Calculated properties

SiO2 on Si0.75Ge0.25(110) strained to Si, Si dangling bond (backed by three Si, a centre of the Pb family) with P in place of the Si near the interface, 0.8 Å into the Si0.75Ge0.25 from interface 2 by HISS (remark: one site in one model; not checked against measurements) => passivation reaction energy (negative if exothermic) exchanging atoms with black P and Si (Fermi level at mid-gap of Si0.75Ge0.25) -1.53 eV